cesium strontium bismuth arsenide Cs<sub>2</sub>Sr<sub>2</sub>BiAs (space group P4mm, No. 99), element: Sr / PBEsol, harmonic / PBEsol frequency of the lowest zone-center optical mode (imaginary shown as negative) 26 1/cm / ω<sub>max</sub>(Γ) (PBEsol, no NAC) 141 1/cm / lowest phonon frequency at cell-doubling q-points (PBEsol, negative if imaginary) 12 1/cm / most negative phonon frequency (PBEsol, 0 if no imaginary modes) 0 1/cm / maximum phonon frequency (PBEsol) 155 1/cm / mean vibrational frequency calculated with the PBEsol functional 76 1/cm
Ba<sub>3</sub>OSi (space group R-3c, No. 167), element: Ba / PBEsol, harmonic / PBEsol frequency of the lowest zone-center optical mode (imaginary shown as negative) 8 1/cm / ω<sub>max</sub>(Γ) (PBEsol, no NAC) 298 1/cm / lowest phonon frequency at cell-doubling q-points (PBEsol, negative if imaginary) 22 1/cm / most negative phonon frequency (PBEsol, 0 if no imaginary modes) 0 1/cm / maximum phonon frequency (PBEsol) 302 1/cm / mean vibrational frequency calculated with the PBEsol functional 124 1/cm